| compound | symmetry | system | theory | calculated smallest valence-to-conduction band gap at the same k-point [eV] | E(ε) − E(0) [meV per atom] | stress along the uniaxial loading direction (positive for tension) [GPa] |
|---|---|---|---|---|---|---|
| GaInAsP | P-4m2, tetragonal | +1.5% [001] uniaxial strain | HISS | 1.602 | 1.433 | 1.307 |